[r2SCAN] La5Ru3 (space group P-1): average net Bader charge per La atom = 0.99 e, average net Bader charge per Ru atom = -1.65 e
[r2SCAN] tetragonal MnMo4Ta5 (space group P4/mmm): average net Bader charge per Ta atom = 0.59 e, average net Bader charge per Mo atom = -0.58 e, average net Bader charge per Mn atom = -0.67 e
[r2SCAN] cubic CaGaMgY (space group F-43m): average net Bader charge per Ca atom = 1.25 e, average net Bader charge per Y atom = 1.21 e, average net Bader charge per Mg atom = -0.28 e, average net Bader charge per Ga atom = -2.18 e
[r2SCAN] Sc3Ni6Zn2 (space group Im-3m): average net Bader charge per Sc atom = 1.38 e, average net Bader charge per Ni atom = -0.58 e, average net Bader charge per Zn atom = -0.35 e
[r2SCAN] monoclinic CFe2La2Si2 (space group C2/m): average net Bader charge per La atom = 1.54 e, average net Bader charge per Fe atom = -0.05 e, average net Bader charge per Si atom = -0.79 e, average net Bader charge per C atom = -1.41 e
[r2SCAN] monoclinic Cr3NiRh6 (space group P21/m): average net Bader charge per Cr atom = 0.90 e, average net Bader charge per Ni atom = 0.07 e, average net Bader charge per Rh atom = -0.46 e
[r2SCAN] tetragonal Ca3Mg2Zn (space group P4/mmm): average net Bader charge per Ca atom = 1.22 e, average net Bader charge per Mg atom = -1.06 e, average net Bader charge per Zn atom = -1.56 e
[r2SCAN] monoclinic Ag3BaGa2 (space group C2/m): average net Bader charge per Ba atom = 1.24 e, average net Bader charge per Ag atom = -0.32 e, average net Bader charge per Ga atom = -0.14 e
[r2SCAN+rVV10] triclinic C3H6N8 (space group P-1): average net Bader charge per C atom = 1.61 e, average net Bader charge per H atom = 0.47 e, average net Bader charge per N atom = -0.96 e
[r2SCAN] hexagonal AuGeSc (space group P63mc): average net Bader charge per Sc atom = 1.63 e, average net Bader charge per Au atom = -1.26 e, average net Bader charge per Ge atom = -0.37 e
[r2SCAN] tetragonal HfO4Sn (space group I41/a): average net Bader charge per Hf atom = 2.77 e, average net Bader charge per Sn atom = 2.55 e, average net Bader charge per O atom = -1.33 e
[r2SCAN] tetragonal Pt9TiV2 (space group P4/mmm): average net Bader charge per Ti atom = 1.70 e, average net Bader charge per V atom = 1.40 e, average net Bader charge per Pt atom = -0.50 e
[r2SCAN+rVV10] tetragonal Ag2BaBi2 (space group I4/mmm): average net Bader charge per Ba atom = 1.31 e, average net Bader charge per Ag atom = -0.19 e, average net Bader charge per Bi atom = -0.47 e
[r2SCAN] LaTiGe (space group P4/nmm): average net Bader charge per La atom = 1.12 e, average net Bader charge per Ti atom = 0.92 e, average net Bader charge per Ge atom = -2.04 e
[r2SCAN] orthorhombic EuH4N12P6 (space group Fmm2): average net Bader charge per Eu atom = 1.63 e, average net Bader charge per P atom = 3.66 e, average net Bader charge per N atom = -2.12 e, average net Bader charge per H atom = 0.45 e
[r2SCAN] tetragonal NbRuTa2 (space group P4/mmm): average net Bader charge per Ta atom = 0.63 e, average net Bader charge per Nb atom = 0.19 e, average net Bader charge per Ru atom = -1.45 e
[r2SCAN] orthorhombic CaCuSSe2Y (space group Cmcm): average net Bader charge per Ca atom = 1.54 e, average net Bader charge per Y atom = 1.95 e, average net Bader charge per Cu atom = 0.32 e, average net Bader charge per Se atom = -1.25 e, average net Bader charge per S atom = -1.31 e
[r2SCAN+rVV10] orthorhombic Bi12Cl2Rh3 (space group Fddd): average net Bader charge per Rh atom = -0.67 e, average net Bader charge per Bi atom = 0.29 e, average net Bader charge per Cl atom = -0.74 e
[r2SCAN] ScIr3Al2 (space group P4/mmm): average net Bader charge per Sc atom = 1.60 e, average net Bader charge per Ir atom = -2.03 e, average net Bader charge per Al atom = 2.25 e
[r2SCAN] Mg6AuGa5 (space group Cmmm): average net Bader charge per Mg atom = 1.57 e, average net Bader charge per Au atom = -2.23 e, average net Bader charge per Ga atom = -1.43 e
[r2SCAN+rVV10] triclinic C14H26CdN2O12 (space group P-1): average net Bader charge per N atom = -1.33 e, average net Bader charge per H atom = 0.42 e, average net Bader charge per Cd atom = 1.36 e, average net Bader charge per C atom = 0.39 e, average net Bader charge per O atom = -1.27 e
[r2SCAN+rVV10] PbSnCl4 (space group P21/c): average net Bader charge per Pb atom = 1.36 e, average net Bader charge per Sn atom = 1.38 e, average net Bader charge per Cl atom = -0.68 e
[r2SCAN] Y3Ir2Ag (space group P4/mmm): average net Bader charge per Y atom = 1.66 e, average net Bader charge per Ir atom = -1.90 e, average net Bader charge per Ag atom = -1.19 e
[r2SCAN] cubic Fe2Zn11 (space group I-43m): average net Bader charge per Fe atom = -0.03 e, average net Bader charge per Zn atom = 0.01 e